Calculated properties

Rb2PtSb2 (No. 63) / r2SCAN+rVV10 / energy of formation -0.6 eV/atom
CaGaAlSi2 (P3m1) / r2SCAN / energy of formation -0.3 eV/atom
BaY2NiO5 (No. 71) / r2SCAN+U / energy of formation -3.1 eV/atom
AcGe3 (No. 194) / r2SCAN / energy of formation -0.4 eV/atom
Rb2Au3Tl (Pmma) / r2SCAN / energy of formation -0.3 eV/atom
SrSnGeSe3S (Cc) / r2SCAN+rVV10 / energy of formation -1.0 eV/atom
half-Heusler LiMgSb / r2SCAN / energy of formation -0.7 eV/atom
NbMo2Be (No. 131) / r2SCAN+rVV10 / energy of formation 0.1 eV/atom